| crystal | symmetry | case | theory | remark | result |
|---|---|---|---|---|---|
| AlN (aluminium nitride) | - | Zr–B defect pair (ZrAl–BAl), charge +1, C1 symmetry, local vibrational mode: the 2nd highest of 3 found about its light atoms, mostly of atoms other than the defect's B, in a phonon gap | r²SCAN | its lab check passed, but had no case like this; the structure may be metastable in r2SCAN; the defect has a further local mode, which wasn't calculated | ω_harm 602 1/cm; harmonic local-mode frequency with boron-10 substituted for the defect's boron-11 atom 603 1/cm |
| N substituting for O near the a-HfO2/a-InGa3Zn2O8 interface | - | 1.5 Å into the amorphous InGa3Zn2O8 from interface 1, at a site bonded to 2 Ga + 1 Hf, Fermi level at the VBM of amorphous InGa3Zn2O8, against N2 molecules and O2 molecules | r²SCAN | one site in one model; includes a wider rearrangement of the stack; not converged with the cell's size; an unsure charge correction; not checked against measurements | ΔEf, charge state +2 1.07 eV |
| rutile stannic oxide | #136 | Mn-on-Sn substitution (MnSn), charge -1, spin 2, about C2h symmetry, nucleus: O with 2 Sn at 2.00 to 2.01 Å and 1 Mn at 2.12 Å, 2.12 Å from the atom with the most spin, mean of 2 alike | HSE06 | - | smallest-magnitude principal value of the ¹⁷O hyperfine tensor -10.7 MHz; ¹⁷O principal hyperfine coupling constant (middle by magnitude) -12.3 MHz; ¹⁷O A-tensor eigenvalue of largest magnitude -16.3 MHz; core-polarisation term of the isotropic ¹⁷O HFCC 1.22 MHz |
| alpha-aluminium oxide | - | Zn–C defect pair (ZnAl–CAl), charge +3, spin 3/2, about C3 symmetry, nucleus: Zn with 3 O at 1.88 Å, part of the defect, 5.19 Å from the atom with the most spin | HSE06 | a state with opposed spins is lower; the ground state is unsure | ⁶⁷Zn quadrupolar coupling constant CQ 46.6 MHz; electric field gradient asymmetry parameter 0.00; atomic spin population (Voronoi partitioning) 0.000 electrons |
| TS of the ligand exchange NbH2F3(g) + AlH3(g) → NbH3F2(g) + AlH2F(g) | - | on the S = 0 spin surface | ωB97X-D3(BJ) | - | length of the developing aluminum–fluorine bond 2.34 Å; Mayer bond index for the forming Al-F bond 0.19 |
| a-SiO2 surface at a coverage of 4.1 F nm⁻² | - | etch step (*O)SiF3 + HF(g) + NH3(g) → *OH + NH3(g) + SiF4(g) (HF breaking the last Si-O back bond, with NH3 as the proton's relay; once the site has reacted with 2 HF), scission of the 1.60 Å bond at the Si with starting bonds Si-F 1.56, 1.57, 1.57 Å and Si-O 1.60 Å, in-plane cell area 1.45 nm² | r2SCAN+rVV10 | a proton is already shared or passed in the adsorbed state; one patch of a glass that a learned potential made; one site of one small amorphous model; the saddle covers only a later part of the step; the surface is metastable, as it has a lower form | zero-point vibrational energy (ZPVE) correction to the barrier height from the adsorbed state -0.05 eV |
| the reaction Ru(C6H6)(chd)* → Ru(cyclo[CCHCHCHCHCH])(chd)* + H* on Ru(0001) precovered with 7.5 CO per nm² | - | 1.59 nm² cell, chd: 1,3-cyclohexadiene | RPBE//rev-vdW-DF2 | any barrier to entering the layer is left out | energy of the activated complex relative to the reactant in the gas phase 1.97 eV |
| individual Se atom on a defect-free, free-standing trigonal prismatic (1H) WS2 monolayer | - | - | HSE06-D3(BJ) on r2SCAN+rVV10 geometries | barely checked against measurements | Eb (most stable site, vs. free atom, positive when bound) 1.46 eV |
| EtCp ligand dissociation, Al(CH3CH(CH2)CH3)2(EtCp)* → Al(CH3CH(CH2)CH3)2* + (EtCp)*, on the Al-terminated NiAl(100) surface | - | - | harmonic transition-state theory on rev-vdW-DF2 | this method missed its lab check on barriers; the path may not begin at the reactant's pose; further bonds break past the saddle | log10(k_rev/s⁻¹) at 300 °C, per site at unit coverages -1.3; log10 of the reactive uptake coefficient per gas-surface collision at T = 300 °C 0.0 |
| (111) surface of SrF2 | - | reaction Sr(TMEDA)* + 2 F* → Sr vacancy + SrF2(TMEDA)(g) (TMEDA = tetramethylethylenediamine) at a top Sr atom (originally bonded to 7 F), A = 1.29 nm² per surface cell | HSE06-D3(BJ)//r2SCAN+rVV10 | not checked against measurements | energy cost of releasing the etch product from the surface into the gas phase 6.27 eV |
| MgO (magnesia) | - | Pt-on-Mg substitution (PtMg), charge 0, spin 1, about Oh symmetry, nucleus: Mg with 6 O at 2.02 to 2.11 Å, 4.25 Å from the atom with the most spin, mean of 6 alike | DD-PBE0 on HSE06 geometries | - | ²⁵Mg quadrupolar coupling constant CQ -3.37 MHz; atomic spin population (Voronoi partitioning) 0.008 electrons |
| single Nb adatom on monolayer MoSe2 | - | - | transition-state theory on PBEsol with r2SCAN+rVV10's prefactor | the same calculation in r2SCAN+rVV10 missed its lab check on barriers; a closer site of lower spin may have been missed | adatom hop rate per path along the easy diffusion direction at 25 °C 1.2 s⁻¹; adatom hop rate per path along the easy diffusion direction at 100 °C 430 s⁻¹; adatom hop rate per path along the easy diffusion direction at 250 °C 360000 s⁻¹; adatom hop rate per path along the easy diffusion direction at 400 °C 1.5e+07 s⁻¹ |
| a single Co adatom on Cu(111) with Ni in a quarter of its top layer | - | - | r2SCAN+rVV10 | the added element's arrangement is assumed | nearest Ni neighbor distance at the minimum-energy binding site 2.22 Å; adsorption height at the most stable site, measured from the clean surface's topmost atom 1.75 Å; Bader charge in the ground-state adsorption site 0.23 e; magnitude of the Hirshfeld atomic spin population N↑ − N↓ of the adatom at the minimum-energy site 2.25 Bohr magnetons |
| cubic ZnS (F-43m) doped with In on 1.56% of the Zn sites (4.0×10²⁰ cm⁻³) | - | periodic charge-neutral doping, pristine r2SCAN lattice constants, SOC not included | TASK on r2SCAN geometries | not checked against measurements | calculated majority-channel In s gap-level centroid, E − E_VBM 2.85 eV; calculated E − EV at the bottom of the majority-spin In s gap level 2.73 eV; calculated highest energy of the majority-spin In s-like gap state above the top of the valence band 2.87 eV; majority-spin in-gap In s level occupation 100 %; share on In of the majority-spin In s level in the gap 37 % |
| Si(100)-(2×1), with one H on each dimer atom | - | C atom (in C5H7NiO2; bonded to H and 2 C) of the adsorbed product of the step Si-H* + Ni(acac)2 → Si-Ni(acac)* + Hacac, coverage 0.85 per nm² | HSE06 ΔSCF on r2SCAN+rVV10 geometries | not checked against measurements; the product may have lower forms | core-level C 1s binding-energy shift (relative to C bonded to H and 2 C in gaseous Ni(acac)2) -1.02 eV |
| clean Ge(100)-p(2×2) with buckled dimers | - | band of the antisymmetric Si-C stretch of CH3 bonded to Si (mixed with the rock of CH3 bonded to Si; one mode per cell) at the reacting site after the step SiMe3(NMe2) → SiMe3* + NMe2*, A_cell = 1.3 nm² | r2SCAN+rVV10 | the product may have lower forms | harmonic vibrational wavenumber ν̃ 704 1/cm; harmonic wavenumber with deuterium substituted for hydrogen 551 1/cm |